Calculated properties

Crystal & Symmetry & Theory & Remark & ΔE_mix vs. C2/m AgAlCl4 and C2/m AgInCl4 [meV atom⁻¹] \\
\hline
Ag2AlInCl8 & P-1 & DFT-LDA & doubtful: it includes the strain energy of another functional's geometry & 1.572 \\